compound  space group  system  method  remark  result
H adatom on the bare α-Al2O3(1-102) surface  -  coverage of 0.82 nm⁻²  rev-vdW-DF2//r²SCAN+rVV10  not checked against measurements  adsorption energy (negative if bound) -0.93 eV; adsorption energy relative to ½ H2 1.50 eV
SiOCH model surface of methylated a-SiO2 (2.8 Si-CH3/nm², 1.4 OH/nm²)  -  (diisopropylamino)silane adsorbed, A = 1.45 nm² per cell  HSE06-D3(BJ)//r²SCAN+rVV10  not checked against measurements; one patch of a glass that a learned potential made; the slab may have a lower form  adsorption energy for molecular (undissociated) adsorption, negative if favourable -0.80 eV
MoP  P-6m2  Cu migration by the interstitial mechanism  DFT-r2SCAN  -  Q_Bader(Cu), lowest-energy state -0.30 e; local magnetic moment on Cu in the most stable configuration 0.0 Bohr magnetons; defect relaxation volume in the ground state 12.9 Å³; nearest copper-phosphorus separation in the lowest-energy state 2.08 Å; nearest copper-molybdenum separation in the lowest-energy state 2.54 Å
N vacancy with added F near the interface of pseudomorphic Al0.25Ga0.75N on GaN(0001)  -  Al0.25Ga0.75N/GaN interface 1, gallium-polar (0001) orientation of the GaN, 1.6 Å into the GaN  TASK  one site in one model; shallow levels aren't counted  q(E_F = E_VBM), GaN 2 e; stable charge state for the Fermi level at the GaN conduction band minimum 0.00 e